Calculated properties

According to r²SCAN+rVV10, ScPtSi (space group Pnma, orthorhombic) has a bulk modulus B0 of 165 GPa.
According to r2SCAN meta-GGA, Bi3RuNb12O36 (space group P1, triclinic) has a bulk modulus B0 of 76 GPa.
At the r²SCAN+rVV10 level, Sr2ZnMoO6 (space group P2_1/c, monoclinic) shows a bulk modulus B0 of 154 GPa.
At the r2SCAN meta-GGA level, Cd2ZnSe3 (space group Cc) shows a bulk modulus B0 of 56 GPa.
At the r2SCAN meta-GGA level, YRhIn2 (space group Cmcm, orthorhombic) shows a bulk modulus B0 of 96 GPa.
At the r²SCAN+U level, γ-sodium ferrite shows a bulk modulus B0 of 72 GPa.
According to r2SCAN meta-GGA, ScRuSn (space group P-62m, hexagonal) has a bulk modulus B0 of 135 GPa.
At the r2SCAN meta-GGA level, Fe12As5 (space group R32) shows a bulk modulus B0 of 121 GPa.
At the r2SCAN meta-GGA level, calcium indium oxide (space group Pnma, orthorhombic) shows a bulk modulus B0 of 150 GPa.
At the r2SCAN meta-GGA level, YIn(BO3)2 (space group R-3) shows a bulk modulus B0 of 160 GPa.
According to r2SCAN meta-GGA, GaAl8 (space group I4/mmm, tetragonal) has a bulk modulus B0 of 89 GPa.
At the r²SCAN+rVV10 level, Ga2BiTe (space group P4/mmm, tetragonal) shows a bulk modulus B0 of 57 GPa.
According to r2SCAN meta-GGA, Pt31MoS32 (space group Imm2, orthorhombic) has a bulk modulus B0 of 140 GPa.
At the r2SCAN meta-GGA level, Zr4Ni3Ir (space group Pmm2, orthorhombic) shows a bulk modulus B0 of 156 GPa.
At the r²SCAN+rVV10 level, Ca2ZnF6 (space group P-31m, trigonal) shows a bulk modulus B0 of 86 GPa.
At the r²SCAN+rVV10 level, InNb6Te3Se5 (space group P-6, hexagonal) shows a bulk modulus B0 of 85 GPa.